First-principles data

Formula; Symmetry; Method; Result
K2Mn3V2O8(CO3); P63/m; r2SCAN+U; "V_zz at the K nucleus -1.86 ×10²¹ V/m²; electric field gradient asymmetry η at the potassium nucleus 0.00; K quadrupolar coupling constant C_Q (absolute value) 2.72 MHz; highest pure quadrupole resonance frequency of potassium 1.36 MHz; V_zz at the V nucleus -0.74 ×10²¹ V/m²; electric field gradient asymmetry η at the vanadium nucleus 0.00"
Ba2PtSbN; P4/mmm; r2SCAN+rVV10; electronic DOS at the Fermi energy 0.26 per eV per atom